DFT results

[hybrid DFT (HSE06)] wurtzite GaN [P63mc], Cd on Ga's site next to Fe on Ga's site, charge 0, spin 2, about C1 symmetry, nucleus: Ga with 4 N at 1.93 to 1.95 Å, 3.23 Å from the atom with the most spin (remark: the isotropic part lacks core polarization): principal ⁶⁹Ga hyperfine value (smallest in size) = 20.0 MHz, principal ⁶⁹Ga hyperfine value (middle in size) = 20.7 MHz, principal ⁶⁹Ga hyperfine value (largest in size) = 25.9 MHz
[hybrid DFT (HSE06)] β-Ga2O3 [C2/m], Fe on Ga's site next to N on O's site, charge +1, spin 5/2, on the Ga site with 6 O at a mean 2.00 Å and the O site with 3 Ga at a mean 1.87 Å, about Cs symmetry, nucleus: Ga with 3 O at 1.83 to 1.86 Å and 1 N at 1.96 Å, 3.39 Å from the atom with the most spin, mean of 2 alike (remark: the isotropic part lacks core polarization): principal ⁶⁹Ga hyperfine value (smallest in size) = 1.99 MHz, principal ⁶⁹Ga hyperfine value (middle in size) = 2.53 MHz, principal ⁶⁹Ga hyperfine value (largest in size) = 3.93 MHz